DFT results

Task: estimate the PBEsol result for sodium bismuth disulfide (NaBiS2) in Cmmm (remark: doubtful: it includes the strain energy of another functional's geometry).
Answer: energy relative to the ordered Fdd2 structure -26.61 meV per atom